{"compound": "H-terminated Si(001)-(2×1) stepped surface whose SB step edges are not rebonded", "system": "reaction AsH3(g) + H* → AsH2* + H2(g) (exchange with a surface group; the two bonds swap partners) at a surface Si atom at a step's edge, 4.73 nm² cell", "method": "r2SCAN+rVV10", "TS distance between the As and Si atoms that become bonded [Å]": 2.84, "transition-state interatomic distance of the H–H bond made in the reaction [Å]": 0.93, "R(As-H) in the transition-state geometry, bond broken [Å]": 1.86, "R(Si-H) in the transition-state geometry, bond broken [Å]": 1.85, "lower bound on the TS imaginary frequency [cm^-1]": 857}